Within PBE+U, potassium iron palladium oxide (K2Fe3PdO6) (R-3m, #166) is found to have a formation energy of -1.4 eV per atom.
Within PBE, ordered In0.25Ga0.25Al0.5P (P-42m, #111) (-2.4% uniaxial strain along [001]) is found to have a mean transverse strain of 0.794 %.